Simulation summary

## infinite-layer CaCuO$_2$, indium replacing calcium, 1 in every 8 substituted
r2SCAN results
substitution energy: 3.54 eV

## GeSb$_2$Se$_2$Te$_2$ in Cm, #8, iodine replacing tellurium (next to 3 Sb), 1 in every 12 substituted
PET-OMat-S (machine-learned potential) results
remark: doubtful: it includes the strain energy of another functional's geometry
substitution energy: 0.16 eV

## Cu$_3$Sn in I4/mmm, #139, gold replacing copper (site 2 of 2), 1 in every 24 substituted
PBEsol results
substitution energy: 0.00 eV

## PPt$_3$Sr$_4$ in Pmm2, #25, sodium replacing strontium (next to 4 P and 3 Pt), 1 in every 16 substituted
r2SCAN results
substitution energy: 1.04 eV

## CuIn$_4$Mg in I4/mcm, #140, gold replacing copper, 1 in every 4 substituted
PBEsol results
substitution energy: -0.84 eV

## In2Ga3Sb5 in F222, Cd substituting for Ga (site 2 of 2), 1 in 9
r2SCAN results
substitution energy: 0.61 eV

## CoGeLi$_2$S$_4$ in Pc, #7, phosphorus replacing sulfur (site 1 of 4), 1 in every 16 substituted
r2SCAN results
substitution energy: 2.33 eV

## NbMo2ReS8 in Pmm2, F substituting for S (next to 1 Mo and 2 Nb), 1 in 16
rVV10 results
substitution energy: -2.01 eV